bare RuAl (110) substrate, surface Ru atom (bonded to H, 6 Al and 4 Ru; level with the adsorbate-free surface's top heavy atom; one of 3 alike) beside reacted SiH3(NEt2) (split into C4H11NSi (on Al and Ru) and 2 × H (on Ru)), coverage 1.00 per nm² by PBEsol ΔSCF on r²SCAN+rVV10 geometries (remark: its lab check passed, but had no case like this; other products may be lower) => E$_B$(Ru 3d5/2) − E$_B$(substrate Ru 3d5/2) -0.03 eV